First-principles data

According to PBE, PdPtNi2Ge2Si2 (Pm, No. 6) (remark: doubtful: it includes the strain energy of another functional's geometry) has an energy of mixing from PdNiGeSi and PtNiGeSi in the Pmn21 structure of -0.190 meV/atom.